Compound & Space group & Case & Functional & Result \\
\hline
Sc4InSnC2 & P-6m2 & - & r2SCAN & ΔHf -0.78 eV/atom \\
Sc3GeSe2 & Immm & -1.5% [100] uniaxial strain & PBEsol & electronic DOS in a window of about ±0.2 eV centered on the Fermi energy 0.332 states/eV per atom; E_strain 1.659 meV per atom; σ (uniaxial, tension positive) -1.758 GPa \\